Computed values

r²SCAN run on ordered Cs1.5K0.5Te [Cmcm] finished: net spin moment = 0.0 μ_B/atom
r2SCAN+rVV10 run on LaIr4Sn3As9 [R3] finished: net spin moment = 0.0 μ_B/atom
r2SCAN+rVV10 run on BaPbBr2F2 [P4mm] finished: net spin moment = 0.0 μ_B/atom
HSE run on LiSiS [P-3m1] finished: net spin moment = 0.0 μ_B/atom